formula	case	theory	remark	result
clean Rh(111)	C atom (bonded to 3 F and C; C-F 1.34 to 1.35 Å, C-C 1.51 Å) of intact adsorbed hexafluoroacetylacetone (enol), surface coverage 1.01 nm⁻²	r²SCAN ΔSCF on r²SCAN+rVV10 geometries	not checked against measurements	core-level C 1s binding-energy shift (relative to C bonded to 3 F and C in gaseous Hhfac, 1.34, 1.34, 1.34 and 1.52 Å from its heavy neighbours, after adding the adsorbate-free surface's work function) -2.38 eV; initial-state part of the C 1s shift (relative to C bonded to 3 F and C in gaseous Hhfac, 1.34, 1.34, 1.34 and 1.52 Å from its heavy neighbours, after adding the adsorbate-free surface's work function) -0.10 eV; final-state (screening) part of the C 1s shift (relative to C bonded to 3 F and C in gaseous Hhfac, 1.34, 1.34, 1.34 and 1.52 Å from its heavy neighbours, after adding the adsorbate-free surface's work function) -2.28 eV
indium–xenon neutral-atom pair in isolation	b = 0 trajectory on the lowest electronic state found, as a function of relative translational energy	scalar-relativistic r²SCAN	not checked against measurements	distance of closest approach (at 1 eV) 2.623 Å; distance of closest approach (at 3 eV) 2.307 Å; distance of closest approach (at 10 eV) 1.943 Å; distance of closest approach (at 30 eV) 1.613 Å; distance of closest approach (at 100 eV) 1.273 Å; distance of closest approach (at 300 eV) 1.007 Å
low-density amorphous InGaZnO$_4$ (5.24 g/cm³)	In atom (bonded to 5 O; 3.49 Å from the defect) at an O vacancy holding two H (charge +2; as one H on metal and a hydroxyl; the missing O was bonded to 2 Ga and 1 Zn; nearest metals Ga at 1.9 Å, Ga at 1.9 Å, Zn at 2.6 Å, In at 3.6 Å and Ga at 3.8 Å)	r2SCAN	not checked against measurements; a learned potential made the glass; without the cell's charged background, about 0.2 eV higher per unit of positive charge; with the core hole its sign may differ	initial-state In 1s binding-energy shift (relative to its element's mean in the defect-free film) -0.10 eV; initial-state In 1s binding-energy shift (relative to the same atom without the defect) -0.14 eV
a-SiCN:H (39 at.% H, Si$_{36}$N$_{22}$C$_{28}$H$_{54}$)	reaction Si-CH3 + HF → Si-F + CH4 of one molecule with one Si-CH3 bond, single typical site: bond length 1.86 Å, Si under attack with 3 N and 1 C neighbors, departing C with 3 H and 1 Si neighbors and angles to the bond of 109°, 112° and 113°	PBE0-D3(BJ) on r²SCAN+rVV10 geometries	not checked against measurements; the glass is a bond-switching model	energy of the molecule beside the bond before it reacts (relative to the free gas and the empty glass) -0.44 eV